DFT results

Calculations on SrGaAl [P-6m2] with r2SCAN yield a maximum ρλ over the transport axes of 38.8 ×10⁻¹⁶ Ω m².

With r2SCAN, we obtain for Au2IrBa6 [Pnnm, no. 58] a maximum ρλ over the transport axes of 59.3 ×10⁻¹⁶ Ω m².